Simulation summary

vacancy-ordered double perovskite Rb2SeBr6 (space group Fm-3m), at 2 GPa | r2SCAN meta-GGA | m_e*: 0.31 m_0